ωB97M-V with measured sublimation enthalpies and rev-vdW-DF2's formation energy of the solid gives the reaction Rh(C2H4)2Cp(g) + SiHCl3(g) + 3/2 H2(g) → RhSi(s) + CpH(g) + 2 C2H4(g) + 3 HCl(g) (remark: this method missed its lab check) a reaction enthalpy at 298 K of 0.42 eV.
ωB97M-V with measured sublimation enthalpies predicts that the reaction 1/2 [RhCl(PF3)2]2(g) + 1/2 SiH4(g) → Rh(s) + 2 PF3(g) + 1/2 SiCl2(g) + H2(g) (remark: this method missed its lab check) has a reaction enthalpy at 298 K of 0.49 eV.
ωB97M-V with measured sublimation enthalpies gives the reaction Ru(dmpd)2(g) + 28 N2O(g) → Ru(s) + 14 CO2(g) + 11 H2(g) + 28 N2(g) (dmpd: 2,4-dimethylpentadienyl) (remark: this method missed its lab check) a reaction enthalpy at 298 K of -83.39 eV.
CCSD(T) with measured sublimation enthalpies and rev-vdW-DF2's formation energy of the solid predicts that the reaction RhH(PF3)4(g) + Al(N(CH3)2)3(g) → RhAl(s) + 4 PF3(g) + 3 CH3NCH2(g) + 2 H2(g) has a reaction enthalpy at 298 K of 3.85 eV.
CCSD(T) with measured sublimation enthalpies and rev-vdW-DF2's formation energy of the solid predicts that the reaction TiBr4(g) + 13 AlH(CH3)2(g) → Al3Ti(s) + 6 Al(CH3)3(g) + 4 Al(CH3)2Br(g) + 13/2 H2(g) has a reaction enthalpy at 298 K of -7.81 eV.
ωB97M-V with measured sublimation enthalpies and rev-vdW-DF2's formation energy of the solid gives the reaction Ti(N(CH3)2)2Cl2(g) + 2 SiCl4(g) + 4 H2(g) → TiSi2(s) + 2 CH3NCH2(g) + 10 HCl(g) (remark: this method missed its lab check) a reaction enthalpy at 298 K of 9.43 eV.
ωB97M-V with measured sublimation enthalpies predicts that the reaction Mo(acac)3(g) + 7/3 BH3(g) → Mo(s) + 7/3 BH2OC(CH3)(CHC(CH3)(O))(g) + 4/3 C2H4(g) + 2/3 CO2(g) + 5/6 H2(g) (acac: acetylacetonate) (remark: this method missed its lab check) has a reaction enthalpy at 298 K of -3.10 eV.
CCSD(T) with measured sublimation enthalpies and rev-vdW-DF2's formation energy of the solid predicts that the reaction 2 RuCp2(g) + 3 SiH3N(CH3)2(g) → Ru2Si3(s) + 3 CH3NCH2(g) + 10 C2H2(g) + 6 H2(g) has a reaction enthalpy at 298 K of 19.43 eV.